interstitial H near the interface of SiO2 on Si0.75Ge0.25(110) strained to Si, 5.2 Å into the amorphous SiO2 from interface 2, bonded to 1 O at charge +1, bonded to 1 Si at charge -1; TASK (remark: one site in one model; a metastable level in HSE06; the same calculation in HSE06 missed its lab check); ε(+1/0) − E_VBM, Si0.75Ge0.25: 0.82 eV; ε(0/-1) − E_VBM, Si0.75Ge0.25: 0.01 eV